{"compound": "α-cristobalite SiO2(101) surface with 4.9 NH2/nm²", "system": "band of the antisymmetric N-H stretch of weakly hydrogen-bonded NH2 bonded to Si (2 modes per cell) at the reacting site after the step N-H* + HfCl4 → N-HfCl3* + HCl, 1.6 nm² per periodic cell", "method": "DFT (PBEsol)", "remark": "not checked against measurements; one of several forms of this termination; the product may have lower forms; rough, from few k-points", "per-cell infrared absorption intensity summed over x and y in the surface plane [km/mol]": 120}